At the r2SCAN+rVV10 level, the reaction MoCp2H2 → C10H11Mo* + H* (by C-H scission; MoCp2H2 = bis(cyclopentadienyl)dihydridomolybdenum) at a full inhibitor layer of (dimethylamino)trimethylsilane (bound by SiMe3(NMe2) → SiC5H14N* + ½ H2; 2.0 per nm²) on bare Mo(110) (1.54 nm² cell) (remark: the inhibitors move aside, over an unknown barrier) shows a reacting C-H distance at the transition state of 1.49 Å, a reacting H-Mo distance at the transition state of 2.06 Å and a reacting C-Mo distance at the transition state of 2.41 Å.